Calculated properties

We ran RPBE on rhombohedral CoBe3Al2(01-12) surface (R-3m) and found that its adsorption energy of Cl by RPBE is -1.73 eV, its adsorption energy of OH by RPBE is -1.77 eV and its adsorption energy of Cl less that of OH by RPBE is 0.03 eV.
We ran VASP (PBEsol with hybrid band edges) on Ge grown at 900 °C and doped with Ga to 10^18 cm⁻³ (remark: an upper limit) and found that its log10 of the compensating charge per cm³ is 12.
We ran r²SCAN on orthorhombic LaNiIn4(0 1 0) surface (Cmcm) (different surface termination, without spin polarization) and found that its surface energy is 0.9 J/m².
We ran HSE06 trap levels in multiphonon rate equations with Poisson's equation on 3.2 nm HfO2/1.4 nm SiO2 stack with 4-fold coordinated fluorine next to yttrium in the HfO2 and found that its log10 of the threshold drift in mV is -0.913.
We ran r²SCAN on ErCu2Ge2 (I4/mmm) and found that its volume is 16 Å³ per atom.
We ran r2SCAN+rVV10 on tetragonal ThAlSiN (P4/nmm) and found that its magnetic moment is 0.0 μB per atom.
When Si: silicon with 1 As, 1 F and 2 H added, and 2 Si removed, structure d2d184 is calculated with our DFT code (PBEsol), the energy from the start is -1.45 eV.
When AsH3 on a Ge–Ge dimer of Ge(100) at −1% strain is calculated with PySCF (PBE0-D3), the binding energy of the intact molecule is 0.785 eV, the barrier to moving the hydrogen is 0.433 eV, the binding energy of the split molecule is 2.39 eV and the energy released on splitting is 1.60 eV.
When BaZnF4 (Cmc21) is calculated with r2SCAN+rVV10, the magnetic moment is 0.0 μB per atom.
We ran r2SCAN+rVV10 on hexagonal CuMo2N3 (P-6m2) and found that its computed band gap is 0.0 eV.
When tetragonal ThCu2Si2(1 0 3) surface (I4/mmm) is calculated with RPBE, the adsorption energy of N by RPBE is -1.02 eV.
When magnesium-doped InP (dopant concentration 2×10¹⁶/cm³, strain +0.2%) is calculated with VASP (PBEsol) (remark: the next with an even envelope), the splitting to the next level is 7.70 meV.
We ran r2SCAN+rVV10 on the (001) surface of NiS2 (C2/c) (no spin) and found that its work function is 6.1 eV.
When trigonal KScSeS(01-12) surface (P3m1) is calculated with r2SCAN+rVV10, the semilocal ionisation energy is 4.42 eV and the semilocal electron affinity is 2.58 eV.
We ran band alignment in G0W0 (on r2SCAN's bands) on the (0 0 1) facet of monoclinic LiBiO3 (lithium bismuthate) (C2/m) and found that its ionisation energy by G0W0 is 8.09 eV and its electron affinity by G0W0 is 5.27 eV.
We ran r²SCAN on monoclinic Pb2CdUO6 (P2_1/c) and found that its volume is 15 Å³ per atom.
We ran Quantum ESPRESSO (PBE, equivalent core) on the oxygen-bridged dimer H2N–Si(NH)–O–Si–F on a surface strained by +0.5% and found that its Si 2p shift of the left atom is 1.76 eV and its Si 2p shift of the right atom is 2.13 eV.
In experiments on TiS2 (P-3m1), the density is 3.22 g/cm³ (approximate). We ran rev-vdW-DF2 on 1T-titanium disulfide (P-3m1) and found that its density is 3.30 g/cm³ and its states at Fermi level is 0.14 per eV per atom.
In experiments on PtP2 (Pa-3), the density is 9.01 g/cm³ (298 K). When pyrite-type platinum diphosphide (Pa-3) is calculated with r2SCAN+rVV10, the density is 9.16 g/cm³, the energy above competing phases is -362 meV/atom and the cohesive energy is 5.20 eV/atom.
When cubic Ba2La6Sb7 (Fm-3m) is calculated with r²SCAN, the magnetic moment is 0.1 μB per atom.
When hexagonal Y3Ni2PdTl3 (P-6) is calculated with r²SCAN, the volume is 21 Å³ per atom.
When a fourfold-coordinated vacancy adjacent to one Sr dopant in polar HfO2 at Δμ(O) = −3 eV is calculated with VASP (PBEsol, Makov-Payne), the depth of the first electron is 1.27 eV, the optical depth of the first electron is 2.41 eV and the correlation energy U is 0.336 eV.
When silicon-doped GaSb with a dopant concentration of 10^18.1 cm⁻³, grown at 520 °C and anion share 0.5 is calculated with HSE (33% exact exchange) with PBEsol spin-orbit shift, the acceptor level is 0.0103 eV.
In experiments on Tl3VS4 (I-43m), the band gap is 1.76 eV (cubic, photoconductivity). When cubic Tl3VS4 (thallium vanadium sulfide) (I-43m) is calculated with HSE, the computed band gap is 2.7 eV.